Computed values

RuCoCu2Al6 (space group P3m1)
functional: SevenNet-0 (machine-learned potential)
energy of formation: -0.46 eV/atom

Sc2TlInSe4 (space group P2/m)
functional: SG4
energy of formation: -1.18 eV/atom

Ir2Co4PtGeSi4 (space group I4mm)
functional: PBEsol
energy of formation: -0.44 eV/atom

KLiMg3O4 (space group Cm)
functional: PBEsol
energy of formation: -2.33 eV/atom

In2SnF6 (space group C2/m)
functional: OFR2
energy of formation: -2.13 eV/atom

KYHfTiO6 (space group F-43m)
functional: PBEsol
energy of formation: -3.01 eV/atom

Zr4MoC4 (space group I4/m)
functional: r2SCAN
energy of formation: -0.82 eV/atom

ScNi4Co (space group F-43m)
functional: OFR2
energy of formation: -0.22 eV/atom

Pd8Li (space group I4/mmm)
functional: MACE-MPA-0 (machine-learned potential)
energy of formation: -0.11 eV/atom

SrMnTeO6 (space group P312)
functional: PBEsol
energy of formation: -1.89 eV/atom

VWNi8 (space group Pmmm)
functional: SevenNet-l3i5 (machine-learned potential)
energy of formation: -0.10 eV/atom

MgZn6S7 (space group R3m)
functional: r2SCAN
energy of formation: -1.07 eV/atom

Mn2V2Cr3Ru (space group Pmmm)
functional: LDA
remark: doubtful: it includes the strain energy of another functional's geometry
energy of formation: -0.02 eV/atom

ZrSn2Te6 (space group P-3m1)
functional: LDA
remark: doubtful: it includes the strain energy of another functional's geometry
energy of formation: -0.32 eV/atom

Ta2W6NbCo (space group Amm2)
functional: LDA
remark: doubtful: it includes the strain energy of another functional's geometry
energy of formation: 0.04 eV/atom

HfAuF6 (space group R-3)
functional: PBEsol
remark: doubtful: it relaxed to a cell whose proportions differ from the given one's by over 8%
energy of formation: -2.49 eV/atom

Fe3IrN (space group Pm-3m)
functional: r2SCAN
remark: doubtful
energy of formation: -0.07 eV/atom

Hf3Pd2Al3 (space group P-62m)
functional: PBEsol
energy of formation: -0.55 eV/atom

ZrPd2In (space group Fm-3m)
functional: RPA@r²SCAN
remark: doubtful: it includes the strain energy of another functional's geometry
energy of formation: -0.78 eV/atom

AgAlSTe (space group P1), P1 order with 58% unlike pairs
functional: r2SCAN
energy of formation: -0.64 eV/atom

scheelite-type GdAsO4
functional: MACE-MPA-0+D3(BJ) (machine-learned potential)
energy of formation: -2.58 eV/atom

U3O8 (space group Cmmm), started as Cmmm
functional: HSE06
remark: doubtful: it includes the strain energy of another functional's geometry
energy of formation: -3.44 eV/atom
experiment: U3O8 (Amm2): formation enthalpy = -3536 kJ/mol (298 K, combustion calorimetry)

Ir3Ni2Cu (space group P4mm)
functional: BEEF-vdW
energy of formation: 0.10 eV/atom

MgHg2Zn3Te6 (space group Pmm2)
functional: PBEsol
energy of formation: -0.37 eV/atom